First-principles data

compound & symmetry & case & method & remark & result & lab value \\
\hline
GdPaO$_{4}$ & R$\bar{3}$m & - & DFT (r2SCAN) & - & volume per atom 13.3 Å^3/atom & - \\
Ag2ZnSiS4 & I-4 & - & hybrid DFT (HSE06) & - & calculated direct gap E$_{g}$^dir 3.02 eV & Ag2ZnSiS4 (monoclinic, Pc): band gap = 3.28 eV (direct) \\
Nb$_{6}$AsS$_{7}$ & P$\bar{6}$ & - & DFT (r2SCAN) & - & magnetic moment per atom 0.00 μ_B/atom & - \\
NaBeAs & P6$_{3}$/mmc & - & r²SCAN+rVV10 & - & theoretical density 3.21 g/cm^3; formation energy ΔE$_{cp}$ relative to the most competing phases -115 meV per atom; cohesion energy 3.22 eV atom⁻¹ & density = 3.16 g/cm³ (Ni2In type, directly measured density) \\
VReO6 & R3 & - & r²SCAN+U & - & formation enthalpy -1.97 eV atom⁻¹ & - \\
Ni$_{2}$ZnGaGe$_{2}$ & R3m & - & DFT (r2SCAN) & - & volume per atom 14.8 Å^3/atom & - \\
(101) ScCoSi surface & Pnma & - & RPBE & - & ΔE_O (RPBE) -1.84 eV & - \\
(010) Ir$_{2}$Cu$_{3}$Ge$_{2}$ surface & Ibam & - & DFT (r2SCAN) & - & E$_{vac}$ − E$_{F}$ 4.55 eV & - \\
Ca2Pd2Ga & Immm & - & DFT (r2SCAN) & - & magnetic moment per atom 0.00 μ_B/atom & - \\
ordered Ni$_{2}$Ge$_{0.5}$Si$_{0.5}$ & P2$_{1}$/m & slab: large & DFT (r2SCAN) & −0.68 eV on another face & H adsorption energy (r2SCAN) -0.41 eV & - \\
MgAl2MoTe2S4 & R3m & - & hybrid DFT (HSE06) & - & calculated direct gap E$_{g}$^dir 1.26 eV; calculated band gap with SOC 1.03 eV & - \\
Ge23RuN32 & P-43m & (100) surface & DFT (r2SCAN) & may be polar & E$_{surf}$ 1.89 J/m² & - \\
HoMo$_{2}$SbO$_{9}$ & C2/c & - & DFT (r2SCAN) & - & formation enthalpy -2.40 eV atom⁻¹ & - \\
Sc2Hf3Co3Cu2Sn2Sb3 & Imm2 & - & r²SCANh & - & calculated energy gap 0.86 eV & - \\
Ba$_{2}$LuHfHO$_{5}$ & Pma2 & - & DD-RSH-CAM with spin-orbit coupling & - & calculated DD-RSH-CAM minimum direct gap minus fundamental gap 0.00 eV & - \\
In$_{7}$Ga$_{8}$Al$_{16}$IrO$_{48}$ & P2 & - & hybrid DFT (HSE06) & - & calculated energy gap 2.61 eV & - \\
Na$_{2}$MoO$_{2}$F$_{4}$·H$_{2}$O & P2$_{1}$2$_{1}$2$_{1}$ & - & r²SCAN+rVV10 & - & modulus of rigidity 14 GPa; Young's modulus 36 GPa & - \\
Bi$_{8}$Ge$_{6}$O$_{23}$(O$_{2}$) & P1 & - & DFT (r2SCAN) & - & STH binding energy 1.18 eV; hole polaron level above the VBM 2.75 eV & - \\
chalcopyrite CdSiAs$_{2}$ & - & - & HSE06 with spin-orbit coupling & - & E$_{g}$,dir − E$_{g}$ (HSE06+SOC) 0.00 eV; E$_{g}$(HSE06) − E$_{g}$(HSE06+SOC) 0.05 eV & - \\
Ca$_{2}$Bi$_{2}$O$_{7}$ & C2/c & - & G0W0 with spin-orbit coupling & - & calculated energy gap 2.08 eV & - \\
CdV2F12 & P21 & - & r²SCAN+U+rVV10 & - & magnetic moment per atom 0.00 μ_B/atom & - \\
WTeO$_{6}$ & R$\bar{3}$ & neutral O vacancy ($\mathrm{V_{O}}$) & hybrid DFT (HSE06) & - & M$_{tot}$(with vacancy) − M$_{tot}$(pristine) 0.00 μB & - \\
(10$\bar{1}$6) BAs surface & P6$_{3}$mc & - & r²SCAN+rVV10 & - & E$_{surf}$ 1.85 J/m² & - \\
(110) Ni$_{3}$PdB$_{2}$ surface & Fmm2 & no spin & DFT (r2SCAN) & - & E$_{surf}$ 1.98 J/m² & - \\
BaSc$_{2}$Te$_{4}$ & Cmcm & - & hybrid DFT (HSE06) & - & calculated direct gap E$_{g}$^dir 1.30 eV & - \\
AgB$_{3}$O$_{5}$ & Pna2$_{1}$ & - & hybrid DFT (HSE06) & - & volume per atom 10.3 Å^3/atom & - \\
ordered BeTe$_{0.25}$Se$_{0.75}$ & Pmn2$_{1}$ & N on the Se site ($\mathrm{N_{Se}}$) & the study of a defect (r²SCAN+rVV10, against HSE06's band edges) & - & ΔH$_{f}$ of the defect at E$_{F}$ = E$_{VBM}$ + E$_{g}$/2 in its most favorable growth limit 0.68 eV & - \\
Cu16Mg7PtSi8Se24S8 & Cm & - & r²SCANh & - & calculated band gap with SOC 0.75 eV; theoretical density 4.65 g/cm^3; formation energy ΔE$_{cp}$ relative to the most competing phases 31 meV per atom & - \\
Sc$_{3}$SeS$_{2}$ & Immm & - & DFT (r2SCAN) & - & modulus of rigidity 54 GPa; Young's modulus 138 GPa & - \\
Hf$_{2}$TiO$_{6}$ & Pbcn & - & DFT (r2SCAN) & - & B$_{0}$ 170 GPa & - \\
AgCuSiSe$_{3}$ & Cc & H interstitial ($\mathrm{H_{i}}$) & r²SCAN+rVV10, against HSE06's band edges & - & defect donor level below the conduction band edge 0.79 eV; acceptor level above the VBM 0.56 eV; distance of the deepest charge transition level from the closer band edge 0.56 eV; formation energy of H_i⁺ at the VBM 0.91 eV & - \\
Ta$_{8}$SbSe & P4$_{2}$/mmc & - & DFT (r2SCAN) & - & theoretical density 15.31 g/cm^3; formation energy ΔE$_{cp}$ relative to the most competing phases 180 meV per atom; cohesion energy 6.95 eV atom⁻¹; DOS at the Fermi level 0.38 per eV per atom & - \\